crystal; symmetry; case; method; result
NbVCr4; Pmma; (2,2) superlattice; PBEsol; formation enthalpy 0.02 eV/atom
PbAt2; -; 2D slab, untwisted bilayer, At over a subsurface At site of the other layer; HISS+SOC; computed Eg 1.16 eV